GaAsS3Se in P1, no. 1, neutral vacancy on the Ga sublattice, supercell size: 36 atoms / r2SCAN / average nearest-neighbor outward relaxation at the defect site -0.496 angstrom / maximum atomic displacement in the host lattice 1.299 angstrom
IrNi5 in P-62m, no. 189, neutral vacancy on the Ni sublattice (next to 3 Ir and 9 Ni), supercell size: 36 atoms / r2SCAN / average nearest-neighbor outward relaxation at the defect site -0.025 angstrom / maximum atomic displacement in the host lattice 0.039 angstrom
SrMgCu2Si2 in P-3m1, no. 164, neutral Cu-on-Si antisite defect, supercell size: 24 atoms / r2SCAN / average nearest-neighbor outward relaxation at the defect site 0.036 angstrom / maximum atomic displacement in the host lattice 0.101 angstrom
IrCo2Al4 in R-3m, no. 166, neutral Co-on-Ir antisite defect, supercell size: 28 atoms / r2SCAN / average nearest-neighbor outward relaxation at the defect site -0.034 angstrom / maximum atomic displacement in the host lattice 0.051 angstrom
CdZn3SnO6 in R3m, no. 160, neutral vacancy on the O sublattice (next to 1 Zn), supercell size: 33 atoms / r2SCAN / average nearest-neighbor outward relaxation at the defect site 0.012 angstrom / maximum atomic displacement in the host lattice 0.812 angstrom
Fe5Ge in P-3m1, no. 164, neutral vacancy on the Fe sublattice (next to 11 Fe and 3 Ge), supercell size: 36 atoms / r2SCAN / average nearest-neighbor outward relaxation at the defect site -0.032 angstrom / maximum atomic displacement in the host lattice 0.143 angstrom
TiCuAl6 in P4/mmm, no. 123, neutral Ti-on-Cu antisite defect, supercell size: 32 atoms / r2SCAN / average nearest-neighbor outward relaxation at the defect site 0.032 angstrom / maximum atomic displacement in the host lattice 0.111 angstrom
Ga6AlP3As4 in Imm2, no. 44, neutral vacancy on the Ga sublattice (site 6 of 6), supercell size: 28 atoms / PBEsol / average nearest-neighbor outward relaxation at the defect site -0.193 angstrom / maximum atomic displacement in the host lattice 0.266 angstrom
ordered Sn0.5Si1.5GeC in P3m1, no. 156, neutral Ge-on-Si antisite defect (site 1 of 6), supercell size: 48 atoms / r2SCAN / average nearest-neighbor outward relaxation at the defect site 0.060 angstrom / maximum atomic displacement in the host lattice 0.060 angstrom
ordered Ba0.75Ca0.25Te in Cmmm, no. 65, neutral Ca-on-Ba antisite defect (site 2 of 2), supercell size: 32 atoms / r2SCAN / average nearest-neighbor outward relaxation at the defect site -0.145 angstrom / maximum atomic displacement in the host lattice 0.154 angstrom
Ag7Cu2 in C2/m, no. 12, neutral vacancy on the Ag sublattice (site 3 of 4), supercell size: 36 atoms / r2SCAN / average nearest-neighbor outward relaxation at the defect site -0.097 angstrom / maximum atomic displacement in the host lattice 0.233 angstrom
K2HfTeO6 in Fm-3m, no. 225, neutral vacancy on the Hf sublattice, supercell size: 40 atoms / r2SCAN / average nearest-neighbor outward relaxation at the defect site 0.074 angstrom / maximum atomic displacement in the host lattice 0.131 angstrom
Zr5TiN6 in C2/m, no. 12, neutral vacancy on the Zr sublattice (site 3 of 3), supercell size: 36 atoms / r2SCAN / average nearest-neighbor outward relaxation at the defect site 0.077 angstrom / maximum atomic displacement in the host lattice 0.138 angstrom
La2Y2Sn2O in I4/mmm, no. 139, neutral vacancy on the Sn sublattice, supercell size: 35 atoms / r2SCAN / average nearest-neighbor outward relaxation at the defect site 0.047 angstrom / maximum atomic displacement in the host lattice 0.123 angstrom
CsKCl2F2 in I4mm, neutral K-on-Cs antisite, 30-atom cell / r2SCAN / average nearest-neighbor outward relaxation at the defect site -0.168 angstrom / maximum atomic displacement in the host lattice 0.201 angstrom
MgCu9Sn2 in C2/m, no. 12, neutral vacancy on the Cu sublattice (site 3 of 3), supercell size: 36 atoms / r2SCAN / average nearest-neighbor outward relaxation at the defect site -0.026 angstrom / maximum atomic displacement in the host lattice 0.205 angstrom